[r2SCAN+D4] MgBaO₂ in P4/mmm, #123 (remark: doubtful: the cell and its end members may not have kept one structure): ΔH_mix relative to MgO (Fm3̄m) and BaO (Fm3̄m) = 701.2 meV/atom